Compound, Symmetry, System, Method, Result
Sc5SiS4, I4/m, -, r2SCAN, density of states within about 0.4 eV of the Fermi energy 0.415 states/eV per atom; Voigt–Reuss–Hill shear modulus 63.50 GPa; isotropic Young's modulus in the Voigt–Reuss–Hill (VRH) scheme 156.6 GPa; elastic stiffness coefficient c11 204.4 GPa; elastic stiffness coefficient c12 51.15 GPa; elastic stiffness coefficient c13 34.02 GPa
PtPdSi, Pnma, "Pd_Pt (q = 0) center, 24-site supercell", PBEsol, density of states within about 0.4 eV of the Fermi energy 0.188 states/eV per atom
La3ZnIn2, P-3m1, -, N12, density of states within about 0.4 eV of the Fermi energy 0.968 states/eV per atom
Y3GeC, Cmcm, -, r2SCAN, density of states within about 0.4 eV of the Fermi energy 0.664 states/eV per atom